First-principles data

Formula; Space group; Case; Method; Result
Cu2PbTe3; Imm2; on the lattice of Cu2SnTe3; optPBE-vdW; DOS near EF (about ±0.2 eV) 0.613 states/eV per atom
Ti4MoCu3; P4/mmm, No. 123; -; PBEsol+SOC; "DOS near EF (about ±0.2 eV) 1.017 states/eV per atom; maximum local spin moment 0.545 μ_B; max. abs. orbital moment on a single atom 0.005 μ_B"
CsAgAlF6; C2; -; v2-sregTM; DOS near EF (about ±0.2 eV) 0.637 states/eV per atom
HfAg5; P-62m, No. 189; -; LDA; DOS near EF (about ±0.2 eV) 0.579 states/eV per atom
Cu2Au2Ag; C2/c, No. 15; -; HSE06; DOS near EF (about ±0.2 eV) 0.222 states/eV per atom
ErPtBi; F-43m, No. 216; in the ErPtSb lattice; LDA; "DOS near EF (about ±0.2 eV) 5.871 states/eV per atom; mean Fermi velocity ⟨vF⟩ 0.345 10⁵ m/s; spin polarization ratio near the Fermi energy -96.39 %; maximum local spin moment 2.700 μ_B"
Lu3GeSe2; Immm, No. 71; -; optB86b-vdW; DOS near EF (about ±0.2 eV) 0.258 states/eV per atom
ZrVP; I4/mmm; -; r2SCAN+D3(BJ)-ATM; DOS near EF (about ±0.2 eV) 0.521 states/eV per atom
RhAg; P-3m1, No. 164; -; LDA; "DOS near EF (about ±0.2 eV) 1.065 states/eV per atom; mean Fermi velocity ⟨vF⟩ 3.492 10⁵ m/s"
NiAlGe; F-43m, No. 216; under 12 GPa pressure; LDA; "DOS near EF (about ±0.2 eV) 0.309 states/eV per atom; mean Fermi velocity ⟨vF⟩ 9.443 10⁵ m/s"
CrRh3; Pm-3m, No. 221; -; r2SCAN-L; "DOS near EF (about ±0.2 eV) 1.058 states/eV per atom; mean Fermi velocity ⟨vF⟩ 4.620 10⁵ m/s; spin polarization ratio near the Fermi energy 24.17 %; maximum local spin moment 2.360 μ_B"
LiTiTe2; P-3m1; on the lattice of LiScTe2; GAM; "DOS near EF (about ±0.2 eV) 0.697 states/eV per atom; mean Fermi velocity ⟨vF⟩ 0.977 10⁵ m/s; spin polarization ratio near the Fermi energy 99.89 %; maximum local spin moment 1.053 μ_B"
GeSe2; I41/amd; -; LDA; DOS near EF (about ±0.2 eV) 0.314 states/eV per atom
Mg2Rh; P-3m1, No. 164; -; r2SCAN; "DOS near EF (about ±0.2 eV) 0.425 states/eV per atom; isotropically averaged Drude plasma energy 5.210 eV; ab-plane unscreened plasma frequency 5.288 eV; c-axis Drude plasma frequency 5.050 eV; ⟨ρλ⟩ (orientational average) 12.13 10⁻¹⁶ Ω m²; ρ0λ within the basal plane 11.82 10⁻¹⁶ Ω m²"
HfV3; Fm-3m, No. 225; -; WC; "DOS near EF (about ±0.2 eV) 1.828 states/eV per atom; mean Fermi velocity ⟨vF⟩ 3.362 10⁵ m/s"
Hf4RhCd; P4/mmm, No. 123; -; PBEsol; "DOS near EF (about ±0.2 eV) 0.681 states/eV per atom; Voigt–Reuss–Hill shear modulus 51.75 GPa; VRH-averaged elastic modulus E 136.9 GPa; elastic stiffness coefficient c11 203.8 GPa; elastic stiffness coefficient c12 89.48 GPa; elastic stiffness coefficient c13 112.9 GPa"
W6IrNi; Pm-3, No. 200; -; PBEsol; DOS near EF (about ±0.2 eV) 1.179 states/eV per atom
TaNb4Mo; Cmmm, No. 65; -; r2SCAN; DOS near EF (about ±0.2 eV) 1.171 states/eV per atom
MoP2; C2/m; -; r2SCAN; "DOS near EF (about ±0.2 eV) 0.224 states/eV per atom; isotropically averaged Drude plasma energy 2.652 eV; ⟨ρλ⟩ (orientational average) 31.20 10⁻¹⁶ Ω m²"
TaRu5Si4; P4/mmm, No. 123; +1.5% (110) biaxial strain; optB88-vdW; "DOS near EF (about ±0.2 eV) 0.403 states/eV per atom; average in-plane normal stress (+ tensile, − compressive) 4.102 GPa"
Mg2Sc2Si2O; I4/mmm, No. 139; -; LAK; DOS near EF (about ±0.2 eV) 0.086 states/eV per atom
Zr2NbPd; P4/mmm, No. 123; -; SCAN; "DOS near EF (about ±0.2 eV) 0.789 states/eV per atom; mean Fermi velocity ⟨vF⟩ 4.172 10⁵ m/s"
AgCuSb; F-43m, No. 216; (001) biaxial strain, ε∥ = -4.5%, ε⊥ = 0; LDA; "DOS near EF (about ±0.2 eV) 0.310 states/eV per atom; mean Fermi velocity ⟨vF⟩ 10.47 10⁵ m/s"
WNi3In2; P4/mmm; -; AM05; DOS near EF (about ±0.2 eV) 0.687 states/eV per atom
Ta5Cr; P-3m1, No. 164; -; SCAN; DOS near EF (about ±0.2 eV) 1.146 states/eV per atom
MgSc3Ru2; P4/mmm, No. 123; -; OFR2; DOS near EF (about ±0.2 eV) 0.636 states/eV per atom
LaZnSi3; I-4m2, No. 119; -; PBEsol; "DOS near EF (about ±0.2 eV) 0.482 states/eV per atom; isotropically averaged Drude plasma energy 5.150 eV; ab-plane unscreened plasma frequency 5.502 eV; c-axis Drude plasma frequency 4.362 eV; ⟨ρλ⟩ (orientational average) 12.67 10⁻¹⁶ Ω m²; ρ0λ within the basal plane 12.12 10⁻¹⁶ Ω m²"
HfRuCuSi2; I-4m2, No. 119; -; r2SCAN+rVV10; DOS near EF (about ±0.2 eV) 0.626 states/eV per atom
In4NAs3; P3m1, No. 156; under 4.5 GPa pressure; TM; DOS near EF (about ±0.2 eV) 0.094 states/eV per atom
Co2CrS4; P-42m, No. 111; -; vdW-DF-cx; "DOS near EF (about ±0.2 eV) 0.827 states/eV per atom; spin polarization ratio near the Fermi energy 42.54 %; maximum local spin moment 0.718 μ_B"
WCo5; P-62m, No. 189; in the CuCo5 lattice; HSE06; "DOS near EF (about ±0.2 eV) 0.334 states/eV per atom; spin polarization ratio near the Fermi energy -3.39 %; maximum local spin moment 1.967 μ_B"
PtAu2; Cmcm, No. 63; -; HISS; DOS near EF (about ±0.2 eV) 0.222 states/eV per atom